First-principles data

formula & symmetry & method & net magnetic moment μ [μB per atom] \\
\hline
rhombohedral titanium tantalum nitride (TiTaN3) & R-3, rhombohedral & DFT (r2SCAN) & 0.00 \\
Na2Mo3Se4 & P-1 & r²SCANh & 0.00 \\
hexagonal CsNb5W4Si18N36 & P-6, hexagonal & DFT (r2SCAN) & 0.01 \\
orthorhombic Ga2GeO5 & Pnma, orthorhombic & DFT (r2SCAN) & 0.00 \\
orthorhombic YSnS2I & Pnma, orthorhombic & r²SCAN+rVV10 & 0.00 \\
orthorhombic strontium tin oxide (Sr2SnO4) & Pbam, orthorhombic & r²SCAN+rVV10 & 0.00 \\
Ba2GeN2 & P42/mbc & DFT (r2SCAN) & 0.00 \\
hexagonal zirconium iron phosphide (ZrFeP) & P-62m, hexagonal & DFT (r2SCAN) & 0.00 \\